Computed values

With harmonic transition-state theory on r²SCAN+rVV10//rev-vdW-DF2, we obtain for the loss of one H atom from adsorbed CH₂CH to the Al/Sc-terminated Al₃Sc(111) surface, leaving CH₂C* and H* (remark: the same calculation in rev-vdW-DF2 missed its lab check on barriers) a log₁₀ of the forward rate constant k_f (s⁻¹) at 200 °C of 3.1, a log₁₀ of the forward rate constant k_f (s⁻¹) at 300 °C of 4.9, a log₁₀ of the forward rate constant k_f (s⁻¹) at 400 °C of 6.2 and a common logarithm of the rate constant of the back reaction in s⁻¹ per site, at 300 °C and unit coverages of 3.1. Calculations on the bond-breaking step COOH* → CO₂* + H* on oxygen-precovered ruthenium (0001), 11.8 O nm⁻² (1.02 nm² cell) with harmonic transition-state theory on rev-vdW-DF2 (remark: this method missed its lab check on clean surfaces' barriers) yield a log₁₀ of the forward rate constant k_f (s⁻¹) at 200 °C of -0.4, a log₁₀ of the forward rate constant k_f (s⁻¹) at 300 °C of 1.9, a log₁₀ of the forward rate constant k_f (s⁻¹) at 400 °C of 3.6 and a common logarithm of the rate constant of the back reaction in s⁻¹ per site, at 300 °C and unit coverages of -3.2. With harmonic transition-state theory on optB88-vdW//rev-vdW-DF2, we obtain for the reaction H2* + F* → HF* + H* on Mo(110) (remark: the same calculation in rev-vdW-DF2 missed its lab check on barriers; probably too high; only an estimate, as no saddle converged) a log10 of the forward reaction rate per site in s⁻¹ at unit coverages and 200 °C of 5.1, a log10 of the forward reaction rate per site in s⁻¹ at unit coverages and 300 °C of 6.7, a log10 of the forward reaction rate per site in s⁻¹ at unit coverages and 400 °C of 7.8 and a common logarithm of the rate constant of the back reaction in s⁻¹ per site, at 300 °C and unit coverages of 12.8. Calculations on scission of chemisorbed SiI into I and Si adatoms on Si-terminated CoSi₂(111) with harmonic transition-state theory on RPBE//rev-vdW-DF2 yield a log₁₀ of the forward rate constant k_f (s⁻¹) at 200 °C of 5.3, a log₁₀ of the forward rate constant k_f (s⁻¹) at 300 °C of 6.7, a log₁₀ of the forward rate constant k_f (s⁻¹) at 400 °C of 7.6 and a common logarithm of the rate constant of the back reaction in s⁻¹ per site, at 300 °C and unit coverages of 7.2. With harmonic transition-state theory on rev-vdW-DF2, we obtain for the WO₂Cl₂ + H → WO₂Cl + HCl reaction with all species adsorbed on W(110) (remark: this method missed its lab check on barriers; a pose with a barely broken bond is lower; probably too high; no saddle, and the path may rise further) a log10 of the forward reaction rate per site in s⁻¹ at unit coverages and 200 °C of -7.3, a log10 of the forward reaction rate per site in s⁻¹ at unit coverages and 300 °C of -3.4 and a log10 of the forward reaction rate per site in s⁻¹ at unit coverages and 400 °C of -0.6. Calculations on *Al(CH₃)Br → *AlBr + *CH₃ on the Al-terminated (110) facet of Al₃Ta with harmonic transition-state theory on optB88-vdW//rev-vdW-DF2 (remark: the same calculation in rev-vdW-DF2 missed its lab check on barriers; the saddle has no imaginary mode on a rigid slab) yield a log₁₀ of the forward rate constant k_f (s⁻¹) at 200 °C of 5.0, a log₁₀ of the forward rate constant k_f (s⁻¹) at 300 °C of 6.3 and a log₁₀ of the forward rate constant k_f (s⁻¹) at 400 °C of 7.3. With harmonic transition-state theory on RPBE//rev-vdW-DF2, we obtain for SiCl(ads) + H(ads) → HCl(ads) + Si(ads) on Si-terminated tetragonal MoSi₂(112) (remark: the surface itself rearranges) a log10 of the forward reaction rate per site in s⁻¹ at unit coverages and 200 °C of -1.3, a log10 of the forward reaction rate per site in s⁻¹ at unit coverages and 300 °C of 1.3, a log10 of the forward reaction rate per site in s⁻¹ at unit coverages and 400 °C of 3.1 and a common logarithm of the rate constant of the back reaction in s⁻¹ per site, at 300 °C and unit coverages of 9.5. Calculations on the reaction Co(acac)3* → Co(CH3C(O)CHC(CH2)O)(acac)2* + H* on Co/Si-terminated CoSi(100) (acac: acetylacetonate) with harmonic transition-state theory on r²SCAN+rVV10//rev-vdW-DF2 (remark: the same calculation in rev-vdW-DF2 missed its lab check on barriers; the slab's lower magnetic state isn't used) yield a log₁₀ of the forward rate constant k_f (s⁻¹) at 200 °C of 5.5, a log₁₀ of the forward rate constant k_f (s⁻¹) at 300 °C of 6.6, a log₁₀ of the forward rate constant k_f (s⁻¹) at 400 °C of 7.4, a common logarithm of the rate constant of the back reaction in s⁻¹ per site, at 300 °C and unit coverages of -2.1 and a common logarithm of the reaction probability per molecule striking the surface from the gas at 300 °C of 0.0. With harmonic transition-state theory on r²SCAN+rVV10//rev-vdW-DF2, we obtain for SiBr₄* dissociation to SiBr₃* + Br* over Si-terminated HfSi(210) (lattice constants b < c < a) (remark: the same calculation in rev-vdW-DF2 missed its lab check on barriers) a log₁₀ of the forward rate constant k_f (s⁻¹) at 200 °C of 10.6, a log₁₀ of the forward rate constant k_f (s⁻¹) at 300 °C of 11.0, a log₁₀ of the forward rate constant k_f (s⁻¹) at 400 °C of 11.2, a common logarithm of the rate constant of the back reaction in s⁻¹ per site, at 300 °C and unit coverages of -10.8 and a common logarithm of the reaction probability per molecule striking the surface from the gas at 300 °C of 0.0. Calculations on the reaction AlH2(hfac)* → AlH(hfac)* + H* on Al-terminated θ-CuAl2(001) (hfac: hexafluoroacetylacetonate) with harmonic transition-state theory on optB88-vdW//rev-vdW-DF2 (remark: the same calculation in rev-vdW-DF2 missed its lab check on barriers) yield a log₁₀ of the forward rate constant k_f (s⁻¹) at 200 °C of 6.7, a log₁₀ of the forward rate constant k_f (s⁻¹) at 300 °C of 7.8, a log₁₀ of the forward rate constant k_f (s⁻¹) at 400 °C of 8.7, a common logarithm of the rate constant of the back reaction in s⁻¹ per site, at 300 °C and unit coverages of 7.4 and a common logarithm of the reaction probability per molecule striking the surface from the gas at 300 °C of 0.0. Calculations on the reaction CH3NH2* → CH2NH2* + H* on Ni-terminated δ-Ni2Si(100) (axes b < a < c) with harmonic transition-state theory on RPBE//rev-vdW-DF2 yield a log₁₀ of the forward rate constant k_f (s⁻¹) at 200 °C of 0.3, a log₁₀ of the forward rate constant k_f (s⁻¹) at 300 °C of 2.4, a log₁₀ of the forward rate constant k_f (s⁻¹) at 400 °C of 3.8, a common logarithm of the rate constant of the back reaction in s⁻¹ per site, at 300 °C and unit coverages of 8.8 and a common logarithm of the reaction probability per molecule striking the surface from the gas at 300 °C of -7.2. Calculations on the dissociation of adsorbed Mo(NH)I into adsorbed MoNI and H on Mo/N-terminated β-Mo₂N(001) with harmonic transition-state theory on optB88-vdW//rev-vdW-DF2 (remark: the same calculation in rev-vdW-DF2 missed its lab check on barriers; the program warned about an electronic state) yield a log₁₀ of the forward rate constant k_f (s⁻¹) at 200 °C of 2.8, a log₁₀ of the forward rate constant k_f (s⁻¹) at 300 °C of 4.5, a log₁₀ of the forward rate constant k_f (s⁻¹) at 400 °C of 5.8 and a common logarithm of the rate constant of the back reaction in s⁻¹ per site, at 300 °C and unit coverages of 3.3. Calculations on the reaction TiCpCl3* + Si* → TiCpCl2* + SiCl* on Si-terminated C49-TiSi2(021) (axes a < c < b) with harmonic transition-state theory on optB88-vdW//rev-vdW-DF2 (remark: the same calculation in rev-vdW-DF2 missed its lab check on barriers; a lower path, on which other bonds change too, may exist; the barrier may be too low, as DFT didn't follow the whole path) yield a log10 of the forward reaction rate per site in s⁻¹ at unit coverages and 200 °C of 7.8, a log10 of the forward reaction rate per site in s⁻¹ at unit coverages and 300 °C of 8.5 and a log10 of the forward reaction rate per site in s⁻¹ at unit coverages and 400 °C of 8.9. With harmonic transition-state theory on r²SCAN+rVV10//rev-vdW-DF2, we obtain for RuH₂_ads → RuH_ads + H_ads on aluminum-terminated RuAl(100) (remark: the same calculation in rev-vdW-DF2 missed its lab check on barriers) a log₁₀ of the forward rate constant k_f (s⁻¹) at 200 °C of 2.7, a log₁₀ of the forward rate constant k_f (s⁻¹) at 300 °C of 4.7, a log₁₀ of the forward rate constant k_f (s⁻¹) at 400 °C of 6.1 and a common logarithm of the rate constant of the back reaction in s⁻¹ per site, at 300 °C and unit coverages of 12.5. With harmonic transition-state theory on RPBE//rev-vdW-DF2, we obtain for the reaction AlH(CH3)F* → AlH(CH3)* + F* on Al/Ir-terminated IrAl(110) (remark: a bond is so stretched that an adsorbate may be little more than its pieces; the saddle has no imaginary mode on a rigid slab) a log₁₀ of the forward rate constant k_f (s⁻¹) at 200 °C of 1.1, a log₁₀ of the forward rate constant k_f (s⁻¹) at 300 °C of 3.2, a log₁₀ of the forward rate constant k_f (s⁻¹) at 400 °C of 4.7 and a common logarithm of the rate constant of the back reaction in s⁻¹ per site, at 300 °C and unit coverages of 9.3. With harmonic transition-state theory on rev-vdW-DF2, we obtain for H loss from cyclic CH₂CH₂CH₂CH₂CHCH* to cyclic CH₂CH₂CH₂CHCHCH* and adsorbed H on Si-terminated Mo₃Si(110) (remark: this method missed its lab check on barriers) a log₁₀ of the forward rate constant k_f (s⁻¹) at 200 °C of 8.5, a log₁₀ of the forward rate constant k_f (s⁻¹) at 300 °C of 9.0, a log₁₀ of the forward rate constant k_f (s⁻¹) at 400 °C of 9.4, a common logarithm of the rate constant of the back reaction in s⁻¹ per site, at 300 °C and unit coverages of 8.6 and a common logarithm of the reaction probability per molecule striking the surface from the gas at 300 °C of -2.2. With harmonic transition-state theory on RPBE//rev-vdW-DF2, we obtain for the reaction Ti(CH3CH(CH3)O)3(NH2)* → Ti(CH3CH(CH3)O)2(NH2)* + CH3CH(CH3)O* on N/Ti-terminated TiN(100) a log₁₀ of the forward rate constant k_f (s⁻¹) at 200 °C of -3.4, a log₁₀ of the forward rate constant k_f (s⁻¹) at 300 °C of -0.5, a log₁₀ of the forward rate constant k_f (s⁻¹) at 400 °C of 1.6 and a common logarithm of the rate constant of the back reaction in s⁻¹ per site, at 300 °C and unit coverages of 3.4. With harmonic transition-state theory on rev-vdW-DF2, we obtain for the decomposition of adsorbed cyclo[C(CH₂CH₃)(SiCl₃)CHCHCHCH] to surface-bound ethylcyclopentadienyl and SiCl₃ on the ruthenium/silicon-terminated (110) face of CsCl-structured RuSi (remark: this method missed its lab check on barriers; a much lower path may exist) a log₁₀ of the forward rate constant k_f (s⁻¹) at 200 °C of 0.7, a log₁₀ of the forward rate constant k_f (s⁻¹) at 300 °C of 3.0, a log₁₀ of the forward rate constant k_f (s⁻¹) at 400 °C of 4.7, a common logarithm of the rate constant of the back reaction in s⁻¹ per site, at 300 °C and unit coverages of -10.5 and a common logarithm of the reaction probability per molecule striking the surface from the gas at 300 °C of -7.9. With harmonic transition-state theory on RPBE//rev-vdW-DF2, we obtain for the reaction Rh(C2H4)2(Cp)* + O* → Rh(C2H4)2* + cyclo[CH(O)CHCHCHCH]* on Rh(211) (remark: the barrier may be far too high, as the path may not begin at the reactant's lowest pose; only an estimate, as no saddle converged) a log10 of the forward reaction rate per site in s⁻¹ at unit coverages and 200 °C of 8.0, a log10 of the forward reaction rate per site in s⁻¹ at unit coverages and 300 °C of 9.0 and a log10 of the forward reaction rate per site in s⁻¹ at unit coverages and 400 °C of 9.7. With harmonic transition-state theory on rev-vdW-DF2, we obtain for the reaction AlH3(N(CH3)3)* → AlH3* + N(CH3)3* on Al/Ni-terminated NiAl(110) precovered with 8.5 CO per nm² (0.94 nm² cell) (remark: this method missed its lab check on clean surfaces' barriers; only an estimate, as no saddle converged; may be too fast, as any rise to the separated fragments isn't counted) a log₁₀ of the forward rate constant k_f (s⁻¹) at 200 °C of 1.7, a log₁₀ of the forward rate constant k_f (s⁻¹) at 300 °C of 3.9, a log₁₀ of the forward rate constant k_f (s⁻¹) at 400 °C of 5.5 and a log10 of the reactive sticking probability at 300 °C, assuming no blocking by the layer of -8.5. With harmonic transition-state theory on rev-vdW-DF2, we obtain for the dissociation step *Al(CH₃)Cl → *AlCl + *CH₃ on the (110) facet of CoAl terminated by both Al and Co (remark: this method missed its lab check on barriers) a log₁₀ of the forward rate constant k_f (s⁻¹) at 200 °C of 8.3, a log₁₀ of the forward rate constant k_f (s⁻¹) at 300 °C of 8.8, a log₁₀ of the forward rate constant k_f (s⁻¹) at 400 °C of 9.2 and a common logarithm of the rate constant of the back reaction in s⁻¹ per site, at 300 °C and unit coverages of 7.2. Calculations on CH₃C(CH₂)CH₃_ads → CH₃C(CH)CH₃_ads + H_ads on silicon-terminated TaSi₂(10-12) with harmonic transition-state theory on optB88-vdW//rev-vdW-DF2 (remark: the same calculation in rev-vdW-DF2 missed its lab check on barriers) yield a log₁₀ of the forward rate constant k_f (s⁻¹) at 200 °C of 6.2, a log₁₀ of the forward rate constant k_f (s⁻¹) at 300 °C of 7.4, a log₁₀ of the forward rate constant k_f (s⁻¹) at 400 °C of 8.3, a common logarithm of the rate constant of the back reaction in s⁻¹ per site, at 300 °C and unit coverages of 4.6 and a common logarithm of the reaction probability per molecule striking the surface from the gas at 300 °C of -3.0. Calculations on CHCHCHCCHO(a) → CHCHCHCCO(a) + H(a) on the Cu(111) facet with harmonic transition-state theory on rev-vdW-DF2 (remark: this method missed its lab check on barriers) yield a log₁₀ of the forward rate constant k_f (s⁻¹) at 200 °C of 5.3, a log₁₀ of the forward rate constant k_f (s⁻¹) at 300 °C of 6.8, a log₁₀ of the forward rate constant k_f (s⁻¹) at 400 °C of 7.9 and a common logarithm of the rate constant of the back reaction in s⁻¹ per site, at 300 °C and unit coverages of 9.0. Calculations on the reaction Ta((CH3)3CN)(CH3NCH2)(N(CH3)2)2* → Ta((CH3)3CN)(N(CH3)2)2* + CH3NCH2* on N-terminated ε-TaN(10-11) with harmonic transition-state theory on rev-vdW-DF2 (remark: this method missed its lab check on barriers) yield a log₁₀ of the forward rate constant k_f (s⁻¹) at 200 °C of 10.2, a log₁₀ of the forward rate constant k_f (s⁻¹) at 300 °C of 10.7, a log₁₀ of the forward rate constant k_f (s⁻¹) at 400 °C of 11.0 and a common logarithm of the rate constant of the back reaction in s⁻¹ per site, at 300 °C and unit coverages of -8.7. With harmonic transition-state theory on r²SCAN+rVV10//rev-vdW-DF2, we obtain for the reaction CH3C(CH)NC* + O* → CH3C(C)NC* + OH* on Ni(111) (remark: the same calculation in rev-vdW-DF2 missed its lab check on barriers) a log10 of the forward reaction rate per site in s⁻¹ at unit coverages and 200 °C of 1.7, a log10 of the forward reaction rate per site in s⁻¹ at unit coverages and 300 °C of 3.7, a log10 of the forward reaction rate per site in s⁻¹ at unit coverages and 400 °C of 5.2 and a common logarithm of the rate constant of the back reaction in s⁻¹ per site, at 300 °C and unit coverages of 3.2. Calculations on the reaction Ti(N(CH3)2)2(CH3)Cl* + H* → Ti(N(CH3)2)2Cl* + CH4* on Al-terminated Al3Ti(110) with harmonic transition-state theory on r²SCAN+rVV10//rev-vdW-DF2 (remark: the same calculation in rev-vdW-DF2 missed its lab check on barriers) yield a log10 of the forward reaction rate per site in s⁻¹ at unit coverages and 200 °C of 5.0, a log10 of the forward reaction rate per site in s⁻¹ at unit coverages and 300 °C of 6.5, a log10 of the forward reaction rate per site in s⁻¹ at unit coverages and 400 °C of 7.6 and a common logarithm of the rate constant of the back reaction in s⁻¹ per site, at 300 °C and unit coverages of -2.3. Calculations on the elementary step SiClN(CH₃)₂* → N(CH₃)₂* + SiCl* on Si-terminated IrSi(011) (b < a < c setting) with harmonic transition-state theory on r²SCAN+rVV10//rev-vdW-DF2 (remark: the same calculation in rev-vdW-DF2 missed its lab check on barriers) yield a log₁₀ of the forward rate constant k_f (s⁻¹) at 200 °C of 5.3, a log₁₀ of the forward rate constant k_f (s⁻¹) at 300 °C of 6.8, a log₁₀ of the forward rate constant k_f (s⁻¹) at 400 °C of 7.8 and a common logarithm of the rate constant of the back reaction in s⁻¹ per site, at 300 °C and unit coverages of 11.3. Calculations on the reaction SiFN(CH3)2* → SiN(CH3)2* + F* on Si-terminated NbSi2(10-12) with harmonic transition-state theory on r²SCAN+rVV10//rev-vdW-DF2 (remark: the same calculation in rev-vdW-DF2 missed its lab check on barriers) yield a log₁₀ of the forward rate constant k_f (s⁻¹) at 200 °C of 3.0, a log₁₀ of the forward rate constant k_f (s⁻¹) at 300 °C of 4.9, a log₁₀ of the forward rate constant k_f (s⁻¹) at 400 °C of 6.3 and a common logarithm of the rate constant of the back reaction in s⁻¹ per site, at 300 °C and unit coverages of 3.8. Calculations on CH₃CH* dissociation to CH₃C* + H* over Si-terminated TiSi(210) (lattice constants b < c < a) with harmonic transition-state theory on r²SCAN+rVV10//rev-vdW-DF2 (remark: the same calculation in rev-vdW-DF2 missed its lab check on barriers) yield a log₁₀ of the forward rate constant k_f (s⁻¹) at 200 °C of 4.0, a log₁₀ of the forward rate constant k_f (s⁻¹) at 300 °C of 5.6, a log₁₀ of the forward rate constant k_f (s⁻¹) at 400 °C of 6.8 and a common logarithm of the rate constant of the back reaction in s⁻¹ per site, at 300 °C and unit coverages of 8.1.